{"formula": "NpOs2Si2", "sg": "I4/mmm", "case": "point defect Pt_{Os}, 1 in 10", "xc": "DFT-PBEsol", "average DOS within approximately ±0.4 eV of the Fermi level [states/eV per atom]": 1.614, "spin polarisation in the vicinity of the Fermi level [%]": 69.06, "total spin magnetic moment of the cell [μ_B]": 16.55, "largest local spin magnetic moment μ_spin [μ_B]": 3.289}
{"formula": "Al2CO", "sg": "I-42d", "case": "(110) surface, 7.8 Å film", "xc": "LAK", "remark": "doubtful: it includes the strain energy of another functional's geometry", "surface energy σ [J/m2]": 2.03}
{"formula": "SrTa4O11", "sg": "P6_322", "case": "point defect Sb_{Ta} (site 1 of 2), 1 in 8", "xc": "MACE-MPA-0+D3(BJ) (machine-learned potential)", "substitution energy E_sub [eV]": 5.07}
{"formula": "Nb6Mo5Mn", "sg": "Immm", "xc": "DFT-r2SCAN", "a [Å]": 4.521, "unit cell dimension b [Å]": 6.396, "unit-cell edge length c [Å]": 13.54}